r²SCAN+U gives NaFe(SO4)2 [C2/m, #12] a maximum spin moment within an atomic sphere of 4.03 Bohr magnetons.
r²SCAN gives Fe4Ni5Zn [Pmmm, #47] a bulk resistivity times mean free path along the axis where the product is largest of 16.5 ×10⁻¹⁶ Ω m² and a current spin polarization of 51 %.
r²SCAN predicts that SrLa3Al8 [R3m] has a L* value of 82, an a* value of -1, a b* of 2 and a CIELAB chroma C* of 2.
r²SCAN gives RbSrNbO4 [P21/m] an average Bader charge of Rb of 0.88 e, an average Bader charge of Sr of 1.63 e, an average Bader charge of Nb of 2.60 e and an average Bader charge of O of -1.28 e.
r²SCAN predicts that ZrPdZn [Cmcm, #63] has a cell volume per atom of 17 Å³/atom.
r²SCAN gives Na3SF [Pnma, #62] a cell volume per atom of 17 Å³/atom.
r²SCAN+U predicts that dwornikite (NiSO4·H2O) has a 3d-projected electron count per Ni site in the occupied bands of 8.2, a nickel 3d band centre (filled states only, valence band top at zero) of -2.40 eV, a 1s-projected electron count per H site in the occupied bands of 0.4, a hydrogen 1s band centre (filled states only, valence band top at zero) of -7.84 eV, a 3p-projected electron count per S site in the occupied bands of 1.2 and a sulfur 3p band centre (filled states only, valence band top at zero) of -6.47 eV.
r²SCAN + spin-orbit coupling gives CsLiThBr6 [P-31c, #163] a valence-band spin splitting of 0.00 meV, a linear spin-splitting coefficient for holes of 0.00 eV Å, a spin splitting of the conduction band of 0.00 meV and a spin-splitting strength α in the conduction band of 0.00 eV Å.
r²SCAN+rVV10 predicts that BaAcAlS4 [P2_1/m, #11] has a calculated electronic band gap of 2.3 eV.
r²SCAN shifted to the HSE06 gap gives SrIrTeO6 [P312, #149] a calculated onset–gap separation (E_onset − E_gap) of 0.04 eV, a lowest photon energy with direct absorption coefficient α_dir ≥ 10 μm⁻¹ of 1.86 eV, a direct absorption coefficient at 589 nm of 19 per μm and a limiting efficiency of a 0.5-micrometre-thick solar cell based on the direct absorption spectrum of 22.1 %.
r²SCAN predicts that Y2Pd3GaSn4 [P-4m2, #115] has a zz component of the Y electric-field-gradient tensor in its principal axis system of 5.10 ×10²¹ V/m², a ηQ(Y) of 0.07, a zz component of the Ga electric-field-gradient tensor in its principal axis system of -3.02 ×10²¹ V/m², a ηQ(Ga) of 0.00, a magnitude of the Ga quadrupole coupling constant of 12.5 MHz and a maximum gallium nuclear quadrupole resonance (NQR) frequency of 6.24 MHz.
r²SCAN gives Cs2RhF6 [I4/mmm, #139] a μ0M of 0.064 T.
r²SCAN predicts that Sc3NiAl2C [Fd-3m] has a magnon band width of 118 meV.
r²SCAN predicts that Nb6ZnSn [Cmmm] has a C44 of 22.6 GPa, a C55 of 113 GPa and a C66 of 114 GPa.
r²SCAN predicts that Sc3NiCu2Al3 [P-62m] has a DOS(EF) of 0.52 per eV per atom.
r²SCAN+rVV10 predicts that SrCa5P4 [C2/m] has a 3p-projected electron count per P site in the occupied bands of 5.0 and a phosphorus 3p band centre (filled states only, valence band top at zero) of -1.91 eV.
r²SCAN predicts that Sr2ScZn3Sn4 [P-4m2, #115] has an Im ε_inter at ħω = 0.5 eV of 26, an Im ε_inter at ħω = 0.75 eV of 17, an Im ε_inter at ħω = 1 eV of 11, an Im ε_inter at ħω = 1.25 eV of 14, an Im ε_inter at ħω = 1.5 eV of 22 and an Im ε_inter at ħω = 2 eV of 20.
r²SCAN gives Mg2Rh3As [R-3m, #166] a bulk resistivity times mean free path along the axis where the product is largest of 23.2 ×10⁻¹⁶ Ω m².
r²SCAN predicts that ordered Mg0.8Zn0.2In [P-1, #2] has an Im ε_inter at ħω = 0.5 eV of 154, an Im ε_inter at ħω = 0.75 eV of 78, an Im ε_inter at ħω = 1 eV of 54, an Im ε_inter at ħω = 1.25 eV of 50, an Im ε_inter at ħω = 1.5 eV of 40 and an Im ε_inter at ħω = 2 eV of 20.
r²SCAN predicts that YZrPt2 [Amm2, #38] has a modulus of rigidity of 35.8 GPa, a Young's modulus of elasticity of 98.9 GPa, a Poisson's ratio σ of 0.38, a mass per unit volume of 11.6 g/cc, an incompressibility K of 137 GPa and a universal anisotropy index A^U of 1.1.
r²SCAN predicts that KCaAlH6 [P312, #149] has a hole effective mass in the ab plane of 2.6 m_0 and a c-axis hole mass mh,c of 2.4 m_0.
r²SCAN+rVV10 predicts that C18H18N8NiO2 [P-1, #2] has a formation energy per atom of -0.1 eV/atom.
r²SCAN gives Zr2Rh2BiAs [Pm, #6] a mean Zr Bader volume of 14.9 Å3, a mean Rh Bader volume of 21.2 Å3, a mean Bi Bader volume of 27.0 Å3 and a mean As Bader volume of 22.7 Å3.
r²SCAN gives Ba2Pd4ZnSn3 [P-4m2, #115] an Im ε_inter at ħω = 0.5 eV of 73, an Im ε_inter at ħω = 0.75 eV of 48, an Im ε_inter at ħω = 1 eV of 31, an Im ε_inter at ħω = 1.25 eV of 21, an Im ε_inter at ħω = 1.5 eV of 17 and an Im ε_inter at ħω = 2 eV of 12.
r²SCAN gives phosgenite-type Pb2(CO3)Br2 a calculated direct band gap with SOC of 2.70 eV.
r²SCAN predicts that BaHgO2 [P6_322, #182] has a modulus of rigidity of 18.0 GPa, a Young's modulus of elasticity of 49.0 GPa, a Poisson's ratio σ of 0.36, a mass per unit volume of 7.25 g/cc, an incompressibility K of 54.3 GPa and a universal anisotropy index A^U of 1.4.
r²SCAN gives HoGa [Cmcm, #63] a zz component of the Ga electric-field-gradient tensor in its principal axis system of 3.33 ×10²¹ V/m², a ηQ(Ga) of 0.97, a magnitude of the Ga quadrupole coupling constant of 13.8 MHz and a maximum gallium nuclear quadrupole resonance (NQR) frequency of 7.88 MHz.
r²SCAN gives BaBi2Al4O12 [I4/m, #87] a calculated direct band gap with SOC of 2.34 eV.
r²SCAN gives ordered AgGa0.5Al1.5 [P2_1/m, #11] a cell volume per atom of 18 Å³/atom.
r²SCAN + spin-orbit coupling predicts that Y2S3 [P2_1/m, #11] has a valence-band spin splitting of 0.00 meV, a linear spin-splitting coefficient for holes of 0.00 eV Å, a spin splitting of the conduction band of 0.00 meV and a spin-splitting strength α in the conduction band of 0.00 eV Å.
r²SCAN predicts that Ti3Bi [P2_1/m, #11] has a C46 of -12.0 GPa.
r²SCAN+rVV10 gives Rb2RuI2Cl4 [C2/m, #12] a formation energy per atom of -1.3 eV/atom.